TiN(001)/m-HfO2(010)/TiN(001) stack with 7.5 extra O atoms per nm², Ti atom (bonded to 6 N at 2.08 to 2.14 Å; 4.4 Å into the electrode from the electrode's outer plane) in a stack | PBEsol ΔSCF on r2SCAN geometries (remark: atoms' shifts narrowly missed their lab check; one small model of the interface) | Ti 2p3/2 core-electron binding energy (CEBE) from the Fermi level, with one-line calibration to experiment 455.59 eV | Ti 2p core-level shift (CLS) with respect to the mean line inside the electrode 0.01 eV | initial-state contribution to the Ti 2p core-level shift relative to the mean line inside the electrode 0.01 eV | Ti 2p final-state shift (screening part only) relative to the electrode-interior mean 0.00 eV
oxygen vacancy in amorphous In–Ga–O (In:Ga = 1:2), mean over O sites bonded to 3 In + 1 Ga | r2SCAN (remark: a learned potential made the glass; not checked against measurements) | ΔE_site relative to the average oxygen site (charge +2) -0.20 eV
gaseous Mn(OH)2, name: dihydroxomanganese | ωB97M-V//ωB97X-D3(BJ) | oxygen 2p content of the orbital vacated by vertical electron removal 56 % | manganese 3d content of the orbital vacated by vertical electron removal 30 % | manganese 4s content of the orbital vacated by vertical electron removal 11 % | rms radius of the hole orbital for vertical ionization 1.7 angstrom
chlorine-terminated silicon (111) with one Si-Cl bond per top-layer atom, etch step (*Si)3SiCl + HF(g) → (*Si)3SiF + HCl(g) (HF replacing Cl), 1.15 nm² cell | HSE06-D3(BJ)//r2SCAN+rVV10 (remark: not checked against measurements) | ΔE_ads prior to reaction (< 0 when bound) -0.13 eV | energy of reaction for infinitely separated reactants and products -0.02 eV | adsorbed product complex energy with respect to the isolated reactants -0.24 eV | E_des of the gaseous product 0.22 eV
gas-phase formation of a rearranged OAc⁺ ion via e⁻ + In(OAc)2 → In(OAc) + OAc⁺ + 2e⁻ | ωB97M-V//ωB97X-D3(BJ) (remark: not checked against measurements) | thermodynamic threshold (T = 0 K) 9.79 eV
bixbyite Y2O3, H_{i}-F_{O}, charge 0, atom: Y with 1 H at 2.18 Å, 5 O at 2.22 to 2.36 Å and 1 F at 2.55 Å, 2.2 Å from the defect | HSE06 ΔSCF on r2SCAN geometries (remark: such values missed their lab check, which had only other elements) | Y 3d core-level shift relative to the same site in the perfect crystal 0.01 eV | Y 3d XPS chemical shift vs. the mean of all yttrium sites in the defect-free crystal -0.02 eV
hexagonal wurtzite GaN containing scandium on 50% of cation sites, arranged as whole columns along [0001], stress-free, Ga24Sc24N48 cell, uniform polarization reversal through the layered hexagonal structure | r2SCAN+rVV10 (remark: not checked against measurements) | ferroelectric switching barrier 84.6 meV per formula unit | energy of the polarization-reversed state with respect to the starting state, for a fixed dopant arrangement -0.1 meV per formula unit
outward diffusion of N at the Ni/Si-terminated NiSi(111) surface, axes b < a < c, the most weakly bound atom of an adsorbed layer of 5.2 N atoms/nm² (4 per cell), with the others left on the surface, from its most stable site up to 2.15 Å deep to that on the surface | rev-vdW-DF2 (remark: not checked against measurements; the layer reconstructs the surface, and other reconstructions may be lower) | effective barrier for the overall process, ZPE not included 0.44 eV | ZPE correction to the activation energy -0.03 eV | pre-exp. factor (300 °C) 8.4e+12 s⁻¹
monoclinic Ga2O3, Sr_{Ga}, on the 4i site with 6 O neighbours at a mean 2.00 Å | HSE06 (remark: a lower state may be missing; the carriers may be the host's own; a charge may not be stable; a further charge may be stable; not checked against measurements) | highest thermodynamically stable charge state 1 e
amorphous InZnO_x (In/Zn = 1/3), In atom (bonded to 5 O; 2.57 Å from the defect) at interstitial H (charge -1; as a hydroxyl; nearest metals Zn at 2.4 Å, Zn at 2.4 Å, In at 2.5 Å, In at 2.6 Å and Zn at 3.4 Å) | r2SCAN (remark: such values missed their lab check, which had only other elements; a learned potential made the glass; it may ionize in a larger cell; metals trap two of the electrons, and in HSE06 such forms are almost never as stable as charge +1) | C_Q (e²qQ/h) of ¹¹⁵In 275 MHz | quadrupole asymmetry parameter η 0.29
amorphous In-Ga-Zn-O (In:Ga:Zn = 4:2:3), O atom (bonded to 2 In and 1 Ga; 3.39 Å from the defect) at interstitial H (charge -1; as H on metal; nearest metals In at 1.8 Å, In at 2.2 Å, Zn at 2.4 Å, In at 2.5 Å and In at 3.1 Å) | LAK on r2SCAN geometries (remark: such values missed their lab check; a learned potential made the glass; usually not the lowest form at this charge) | ¹⁷O quadrupole coupling constant (C_Q) 4.09 MHz
Cl/AlN(10-10) with 13.0 Cl atoms nm⁻² adsorbed on the originally clean surface, reaction Cl(g) → Cl(surface), 0.93 nm² cell | r2SCAN+rVV10 (remark: not checked against measurements; a rebuilt layer, which a real surface needn't reach) | integral reaction energy at this coverage, averaged from zero coverage -2.61 eV
amorphous InGaZnO4, O atom (neighbours Ga at 1.82 Å (which has 4 O), Ga at 1.84 Å (4 O), Ga at 2.01 Å (5 O); 2.35 Å from the defect) at interstitial H (charge -1; as H on metal; nearest metals In at 1.7 Å, Ga at 1.9 Å, Ga at 2.9 Å, In at 3.4 Å and In at 3.5 Å) | HSE06 ΔSCF on r2SCAN geometries (remark: not checked against measurements; a learned potential made the glass; usually not the lowest form at this charge; without the cell's charged background, about 0.2 eV higher per unit of positive charge) | O 1s core-level shift (CLS) from the mean O binding energy in the pristine film -0.18 eV
Lu-doped wurtzite AlN with Lu on 8.33% of cation sites, (0001) film at -3% biaxial strain, one quasi-random Al44Lu4N48 cell, single domain | PBEsol (remark: not checked against measurements) | C11 385 GPa | C12 172 GPa | C13 123 GPa | C33 381 GPa | C44 86 GPa
rutile-type TiO2–SiO2 superlattice with (001) interfaces, 2 and 2 cation planes in turn, stress-free, space group P21, the ideal rutile cell's axes a ≤ b | PBEsol (remark: the same calculation in PBEsol on the r2SCAN+rVV10 structure missed its lab check) | clamped-ion permittivity ε∞,a 5.62 | ε∞ (E ∥ b) 5.60 | cc component of the high-frequency dielectric tensor ε∞ 6.30
the gas-phase addition WO2Cl2 + CH3OH → WO(CH3O)(OH)Cl2 | ωB97X-D3(BJ) | Hirshfeld partial charge on the W atom of the first reactant 0.78 e | bond distance d(H–O) (reactant 2, reacting bond) 0.96 angstrom | Mayer bond order of the second reactant's reacting hydrogen–oxygen bond 0.98
Mo(cyclo[CCHCHCHCHCH]) on the Mo(111) surface | rev-vdW-DF2 (remark: this method missed its lab check) | formation energy relative to Mo(s), CH4(g) and H2(g) 4.57 eV
amorphous In-Ga-Zn-O (In:Ga:Zn = 10:1:1), O atom (bonded to 2 In, 1 Ga and 1 Zn at 1.97 to 2.21 Å), defect-free, quenched sample 2 | LAK on r2SCAN geometries (remark: such values missed their lab check; a learned potential made the glass) | ¹⁷O quadrupole coupling constant (C_Q) -2.93 MHz
interstitial O in a stack of orthorhombic Hf0.5Zr0.5O2 between TiN(111) electrodes with 5.6 more O per nm², 2.6 Å inside the electrode from interface 1, 6.3×10¹³ per cm² | r2SCAN (remark: one site in one model; not checked against measurements) | formation energy with the electron reservoir at the electrode Fermi level and O2 molecules as the atomic reservoir 1.13 eV
single layer of In2S3 adopting an α-In2Se3-type lattice, uniform polarization reversal at fixed lattice | r2SCAN+rVV10 (remark: not checked against measurements; rough) | barrier out of a deeper well on the path 49 meV per 5-atom cell
In2O3 (amorphous), H atom (neighbours In at 1.89 Å (which has 5 O), In at 1.90 Å (4 O); nearest O at 2.42 and 2.44 Å) at interstitial H (charge -1; as H on metal; nearest metals In at 1.9 Å, In at 1.9 Å, In at 2.6 Å, In at 2.6 Å and In at 3.8 Å) | LAK on r2SCAN geometries (remark: such values missed their lab check, which had only other elements; a learned potential made the glass; usually not the lowest form at this charge) | electric quadrupole coupling constant C_Q of the ²H nucleus 0.047 MHz | quadrupole asymmetry parameter η 0.48
4H-SiC, Rh_{Si}, 4H polytype, hexagonal (h) Si site, charge +1 | r2SCAN | distance of the rhodium atom from its nominal lattice position 0.02 angstrom
symmetric tilt boundary Σ99 (557)[1-10] in Rh (fcc) | r2SCAN | radius of the largest empty sphere, measured to the nearest atom center 2.09 angstrom
decomposition of adsorbed SiH2OCH(CH2N(CH3)2)(CH3) to adsorbed SiHOCH(CH2N(CH3)2)(CH3) and adsorbed H over Ni-terminated δ-Ni2Si(100) (indexed with b < a < c) | optB88-vdW//rev-vdW-DF2 (remark: the same calculation in rev-vdW-DF2 missed its lab check) | forward activation barrier from the adsorbed reactant 0.43 eV